DFT results

nickel diphosphide (NiP2) (P21/c) by DFT-LDA (remark: doubtful: it includes the strain energy of another functional's geometry) → relative energy (pyrite phase = 0) 132.7 meV per atom